DFT results

Task: estimate the r2SCAN+D3(BJ) result for N2O (Pnma).
Answer: V/N 14.4 Å³/atom

Q: What does r2SCAN+D3(BJ) give for C4H6N4O4 (R-3) (at 2 GPa) (remark: without LO-TO splitting)?
A: The highest Γ-point phonon frequency is 3532 cm-1.

Task: estimate the rev-vdW-DF2 result for HfSnS3Se (Pm).
Answer: V/N 23.6 Å³/atom

Task: estimate the r2SCAN+SOC result for SnLi2MgSe4 (I-4).
Answer: formation energy from the elements -1.10 eV/atom

Q: What does PET-OMAD-S+D3(BJ) (machine-learned potential) give for LuNa3Cl6 (R-3)?
A: The stiffness matrix element C44 is 13.19 GPa, the Poisson's ratio (Hill) is 0.329, the longitudinal sound speed in the polycrystalline material is 3.459 km/s, the transverse sound velocity v_t of the polycrystalline aggregate is 1.746 km/s and the θ_D^el is 200.9 K.

Q: What does HISS give for Ni2Y2O7 (Fd-3m)?
A: The calculated band gap E_g is 2.36 eV.

Q: What does MS0 give for copper(I) hexafluoroantimonate (P-31c) (remark: doubtful: it includes the strain energy of another functional's geometry)?
A: The relative energy vs. the P3m1 polymorph is 6.96 meV per atom.

Task: estimate the evGW0@r2SCAN result for AgH4C2N3O2 (P2_1/c).
Answer: calculated direct gap E_g,dir 4.898 eV

Q: What does HSE give for WSe3O12 (C2)?
A: The calculated band gap E_g is 1.64 eV.

Q: What does r²SCAN give for Tl3KI4 (Cmmm) (remark: doubtful)?
A: The hole eff. mass (directional harmonic avg.) is 0.403 m_0.

Task: estimate the GLLB-SC result for CdI2-type hafnium diselenide.
Answer: electron effective mass m* 0.50 m_0

Q: What does mBEEF give for FeCoB2 (Pmc21) (remark: doubtful: it includes the strain energy of another functional's geometry)?
A: The formation energy from the elements is -0.25 eV/atom.

Q: What does PET-OMat-S (machine-learned potential) give for Al4Nb2Gd (I4/mmm)?
A: The stiffness matrix element C44 is 63.11 GPa, the Poisson's ratio (Hill) is 0.221, the longitudinal sound speed in the polycrystalline material is 5.777 km/s, the transverse sound velocity v_t of the polycrystalline aggregate is 3.457 km/s and the θ_D^el is 428.4 K.

Q: What does r²SCAN give for Ag2RhSrF8 (I-4m2) (at 2 GPa)?
A: The calculated band gap E_g is 0.00 eV.

Q: What does PET-MAD-S 1.6 (machine-learned potential) give for Ag6Pt (R-3m) (at 10 GPa)?
A: The V/N is 15.8 Å³/atom.

Q: What does evGW0@r2SCAN give for Cd4Hg2S3Se3 (P3m1) (under biaxial strain of +1.6% in the (0001) plane)?
A: The calculated direct gap E_g,dir is 0.771 eV.